Simulation summary

According to rSCAN, RuW3C2N2 (space group P3m1, no. 156) (remark: doubtful: it includes the strain energy of another functional's geometry) has a formation energy from the elements of -0.03 eV/atom. At the HSE06 level, the tantalum ruthenium germanide Ta5RuGe2 (space group P-4m2, no. 115) shows a formation energy from the elements of -0.37 eV/atom.